Calculated properties

* film of PdSn4 on GaP(001): r2SCAN meta-GGA interface energy 0.73 J m-2